Computed values

Formula & Space group & Case & Theory & Result \\
\hline
rhombohedral LuLi4O2F3 & R3m & - & HSE06 & calculated minimum vertical gap between the valence and conduction bands 6.32 eV; ρ_calc 4.28 g/cc; ΔE vs. competing phases 53 meV per atom \\
orthorhombic Ca4BaSb4 & Cmce & - & r2SCAN+rVV10 & ρ_calc 4.38 g/cc; ΔE vs. competing phases 98 meV per atom; cohesive energy 3.60 eV/atom \\
orthorhombic Sc2CuRbTe4 & Cmcm & - & PBE & ρ_calc 5.19 g/cc; ΔE vs. competing phases 45 meV per atom; cohesive energy 3.76 eV/atom \\
tetragonal ordered Mg0.8Zn0.2O & I4/m & no spin & r2SCAN & ρ_calc 4.30 g/cc; cohesive energy 4.94 eV/atom \\